1. amorphous SiO2 with 4.1 OH per nm², reaction Ru(dmbd)(CO)3 → Ru(dmbd)(CO)2* + CO (Ru(dmbd)(CO)3 = tricarbonyl(2,3-dimethylbutadiene)ruthenium) at a full inhibitor layer of butylphosphonic acid (bound by BuPO3H2 + OH* → PC4H10O3* + H2O; 3.4 per nm²), less one molecule per cell,, 1.45 nm² cell, gas at 10 Pa: transition-state theory on HSE06-D3(BJ)//r2SCAN+rVV10 (remark: not checked against measurements; from a constrained structure, not a true saddle; one patch of a glass that a learned potential made; the constraint may raise the top; the slab has a lower form; the true top may be higher; with estimated vibrations) log10[k(250 °C)/s⁻¹] for the adsorbed precursor state reacting -14.4
2. amorphous Si3N4 with surface densities of 4.3 NH2 and 4.3 NH per nm², reaction [C3H4F3S]* + MoCl5 → Cl* + [C3H4F3S]MoCl4 at a full inhibitor layer of CF3C2H4SH (bound by CF3C2H4SH + NH2* → C3H4SF3* + NH3; 3.4 per nm²), less one molecule per cell,, 1.16 nm² slab cell, gas phase at 10 Pa: transition-state theory on optB88-vdW//r2SCAN+rVV10 (remark: not checked against measurements; its edge-sharing tetrahedra may be unusually reactive; one patch of a glass that a learned potential made; the reference layer relaxed to a lower form; the slab has a lower form; with estimated vibrations) log10[k(400 °C)/s⁻¹] for the adsorbed precursor state reacting 4.4